Calculated properties

[DD-PBE0] N on O's site in amorphous InGaZnO4 of low density (5.24 g/cm³), at an O site originally bonded to Ga at 1.81 Å, Ga at 1.85 Å, Zn at 2.01 Å, Fermi level at the conduction band minimum, against ½N2 and ½O2 (remark: a learned potential made the glass; not checked against measurements, and a related check on crystals missed; one site in one model; may include the glass's own relaxation): charged-state formation energy (q = +1) = 6.46 eV
[HSE06 (relaxed in HSE06)] interstitial O2 molecule in a-InZnO with In:Zn = 5:1, at a site beside a void where it rests at charge 0 as a triplet O2 molecule, with O bonded to In at 2.37 Å, In at 2.44 Å, and O bonded to no metal, Fermi level at the conduction band minimum, against O2 gas (remark: a learned potential made the glass; not checked against measurements, and a related check on crystals missed; without dispersion; one site in one model): charged-state formation energy (q = 0) = 1.11 eV, charged-state formation energy (q = -2) = 1.03 eV
[RPBE//rev-vdW-DF2] MoO/Mo5Si3(110) (Si-terminated) (remark: the same calculation in rev-vdW-DF2 missed its lab check): formation energy, ΔE_form, using solid Mo, H2O gas and H2 gas as references = 0.17 eV
[r2SCAN+rVV10//rev-vdW-DF2] Rh(CH2CHCH2)2 adsorbed on Rh(211) (remark: the same calculation in rev-vdW-DF2 missed its lab check; the slab's lower magnetic state isn't used): formation energy, ΔE_form, using solid Rh, CH4 gas and H2 gas as references = 3.79 eV
[r2SCAN] O-site F dopant in amorphous InGaZnO (In/Ga/Zn = 5/1/3), O site coordinated by two Zn (1.99, 2.12 Å) and two In (2.08, 2.19 Å) in the pristine host, Fermi level at CBM, relative to ½F2 and ½O2 (remark: a learned potential made the glass; not checked against measurements; one site in one model; may include the glass's own relaxation; in a larger cell the conduction band may take its electrons): charged-state formation energy (q = -1) = 0.52 eV
[RPBE//rev-vdW-DF2] AlH(N(CH3)3) adsorbed on Al-terminated Al3Ta(110) (remark: the same calculation in rev-vdW-DF2 missed its lab check): formation energy relative to Al(s), CH4(g), NH3(g) and H2(g) = 3.23 eV
[rev-vdW-DF2] flake-C10 adsorbed on Ru(10-15), flake-C10: two fused rings of six bare carbon atoms (remark: this method missed its lab check): ΔEf [CH4(g)/H2(g) reference] = 14.69 eV
[r2SCAN+rVV10//rev-vdW-DF2] CHCCH on Co/Si-terminated CoSi2(110) (remark: the same calculation in rev-vdW-DF2 missed its lab check): ΔEf [CH4(g)/H2(g) reference] = 4.34 eV